crystal & space group & system & functional & strain energy [meV atom⁻¹] & uniaxial stress (tension positive) [GPa] \\
\hline
Zr2Ag & I4/mmm & +2% uniaxial strain along [100], other dimensions held & MACE-MPA-0 (machine-learned potential) & 4.065 & 3.035 \\
L12 Au$_{3}$Ni & - & uniaxially strained by +1.5% along [110] & DFT-PBEsol & 0.863 & 1.071 \\